Simulation summary

We ran r2SCAN+rVV10 on polar orthorhombic (Pca21) ZrO2 with Al on 6.25% of the cation sites and compensating vacancies on 1.56% of the O sites ((001) film at -1% biaxial strain, one quasi-random Zr30Al2O63 cell) and found that its average effective coordination number of Al is 5.0, its average bond length of Al is 1.899 Å, its average effective coordination number of Zr is 6.6, its average bond length of Zr is 2.132 Å, its average effective coordination number of O is 3.3 and its average bond length of O is 2.114 Å.
When the reaction Hf(NMe2)4 → HfC8H24N4(H2)* (in which the surface's O-H bond parts, with what it took from the surface in brackets; Hf(NMe2)4 = tetrakis(dimethylamido)hafnium) at a full inhibitor layer of trimethoxy(propyl)silane (bound by Si(nPr)(OMe)3 + H* → SiC5H13O2* + CH4O; 2.0 per nm²), less one molecule per cell, on amorphous WO3 with an OH density of 4.1 nm⁻², as a model of native W oxide (lateral cell area 1.46 nm², under 10 Pa of gas) is calculated with transition-state theory on optB88-vdW//r2SCAN+rVV10 (remark: not checked against measurements; from a constrained structure, not a true saddle; one patch of a glass that a learned potential made; the final products' energy is unknown; with estimated vibrations), the log₁₀ of the net reaction rate per surface site (s⁻¹) at 150 °C, side reactions ignored is -40.2, the log₁₀ of the net reaction rate per surface site (s⁻¹) at 250 °C, side reactions ignored is -33.1 and the log₁₀ of the net reaction rate per surface site (s⁻¹) at 350 °C, side reactions ignored is -28.6.
When the gas-phase dissociative electron attachment e⁻ + BH2(NEtMe) → BH2 + NEtMe⁻ is calculated with PBE0-D3(BJ)//ωB97X-D3(BJ) (remark: not checked against measurements), the minimum energy thermochemically required for the reaction at 0 K is 4.98 eV.
When Sn on In's site in zinc-blende InAs in F-43m (charge +1, no free-carrier scattering, 1e20 defects/cm³) is calculated with PBEsol (partly with r2SCAN force constants) + T-matrix and Boltzmann transport (remark: the same calculation in r2SCAN missed its lab check on dopants that give free carriers; the host's gap nearly or wholly closes in this functional), the mean inverse phonon lifetime at 0.5 THz from the defect mass difference alone is 9.3e-05 ns⁻¹, the mean inverse phonon lifetime at 1 THz from the defect mass difference alone is 0.0035 ns⁻¹, the mean inverse phonon lifetime at 1.5 THz from the defect mass difference alone is 0.077 ns⁻¹ and the mean inverse phonon lifetime at 2 THz from the defect mass difference alone is 0.059 ns⁻¹.
When the etch reaction ZrF4(s) + NH3(g) → ZrF3(NH2)(g) + HF(g) of bulk ZrF4 crystal in C2/c is calculated with HSE06-D3(BJ)//r2SCAN+rVV10 (remark: only r2SCAN+rVV10 has a lab check's verdict), the energy change of the overall reaction per etched atom is 3.46 eV.
We ran HSE06 on r2SCAN geometries on an In atom (bonded to 5 O at 2.07 to 2.21 Å) in InGaZnO4 (amorphous, low density, 5.53 g/cm³) (defect-free, melt-quenched sample 7) (remark: such values missed their lab check, which had only other elements; a learned potential made the glass) and found that its ¹¹⁵In quadrupolar coupling constant C_Q is 433 MHz.
When Rh_{Mg} in rock-salt MgO is calculated with HSE06, the PL band width W(300 K) for hole capture by the 0 state is 0.82 eV.
We ran HSE06 on r2SCAN geometries on an H atom (neighbours Ga at 1.57 Å (which has 3 O); nearest O at 2.78 and 2.79 Å) at an O vacancy holding one H (charge 0; as H on metal; the missing O was bonded to 1 Ga and 3 Zn; nearest metals Ga at 1.9 Å, Zn at 2.4 Å, Zn at 2.6 Å, Ga at 2.8 Å and Zn at 2.9 Å) in a-Ga-Zn-O (cation ratio Ga:Zn = 1:1) (remark: a learned potential made the glass; this form is never the stable one in HSE06) and found that its N_s↑ − N_s↓ in the atom's PAW sphere is 0.002 electrons.
We ran r2SCAN on an unsupported nanowire of diameter 0.42 nm with its axis along [111], made of NiAl in Pm-3m, #221 (6 atoms/cell, cell formula Al3Ni3) and found that its mean relative bond-length change Δd/d_0 on relaxing the ideal bulk-truncated structure is -3.6 % and its largest center-to-center distance between atoms across the nanowire is 2.4 Å.
We ran ωB97X-D3(BJ) on gaseous WF6⁺ (doublet, cation of: tungsten hexafluoride) and found that its zero-point vibrational energy (ZPVE) is 0.375 eV, its lowest harmonic vibrational frequency is 86 cm⁻¹ and its highest harmonic frequency ω_max is 845 cm⁻¹.
When Pt_{Si} in low quartz (SiO2) (global-minimum configuration found for each charge state) is calculated with HSE06 (remark: the spin is unsure; the supercell may bias an open shell's anisotropy; not checked against measurements), the variation in defect formation energy with Fermi level at the top of the valence band, charge state +1, isotropic volume change of -1.5% is -5 meV, the variation in defect formation energy with Fermi level at the top of the valence band, charge state +1, isotropic volume change of +1.5% is 15 meV, the E_form(ε_biax = -2%) − E_form(ε_biax = 0), (001) plane, q = +1, E_F = E_V is -141 meV, the E_form(ε_biax = +2%) − E_form(ε_biax = 0), (001) plane, q = +1, E_F = E_V is 186 meV, the strain-induced shift in formation energy for the lowest-energy defect orientation, uniaxial stress along [100], -1% strain, q = +1, E_F = E_VBM is -59 meV and the strain-induced shift in formation energy for the lowest-energy defect orientation, uniaxial stress along [100], +1% strain, q = +1, E_F = E_VBM is 0 meV.
We ran HSE06 on C_{Si}–Zn_{Si} in diamond cubic Si in Fd-3m, #227 (charge 0, spin 1, about C3v symmetry, nucleus: Si with 4 Si at 2.36 Å, 5.95 Å from the atom with the most spin, mean of 6 alike) (remark: the isotropic part lacks core polarization) and found that its ²⁹Si isotropic hyperfine coupling constant is -2.27 MHz and its axial spin-dipolar term b of the ²⁹Si A-tensor (A∥ = a_iso + 2b) is -1.12 MHz.